Within r2SCAN meta-GGA, Pt4 Rh3 Zn2 (space group C2/m, #12) is found to have an abs(m_spin) on Rh (SOC) of 0.00 Bohr magnetons and a total spin magnetization with SOC of 0.00 μB per formula unit. RbCmSe4 (space group P4/nbm) was studied in r2SCAN+rVV10, where its abs(m_s) on Cm (SOC) equals 6.63 Bohr magnetons. Rb4Pu3HfS8 (space group R-3m) was studied in r2SCAN+rVV10, where its abs(m_spin) on Pu (SOC) equals 4.67 Bohr magnetons and its total spin magnetization with SOC equals 15.53 μB per formula unit. Rb3AgPu2S6 (space group C2/m) was studied in r2SCAN+rVV10, where its abs(m_spin) on Pu (SOC) equals 3.82 Bohr magnetons.